First-principles data

With PBEsol+D3, we obtain for a (11-20)-oriented Mg1 O2 Zn1 surface in P3m1, trigonal (8.2 Å slab) a computed band gap of 2.13 eV. Measurements on Mg0.5Zn0.5O (alloy) find a band gap of 4.5 eV (film).
Calculations on Al4 Ga3 In1 in Pm, monoclinic with PET-OMat-S (machine-learned potential) yield a volume of 19.0 Å³ per atom.
With HSEsol, we obtain for lonsdaleite silicon a computed smallest direct gap of 1.672 eV. Measurements on Si (Fd-3m) find a smallest direct gap of 3.4 eV (298 K, at Γ).
With PET-OMAD-S (machine-learned potential), we obtain for C2 Si1 Ta1 in P3m1, trigonal a shear modulus (Hill average) of 86.50 GPa, a Young's modulus (Hill average) of 227.8 GPa, an elastic constant C11 of 357.7 GPa, an elastic constant C12 of 117.2 GPa, an elastic constant C13 of 131.3 GPa and an elastic constant C33 of 398.3 GPa.